{"formula": "CsZnTl4", "sg": "Cmcm", "xc": "RPBE", "remark": "+0.55 eV on another face", "DFT-RPBE adsorption energy of CO relative to that of COOH [eV]": 0.03}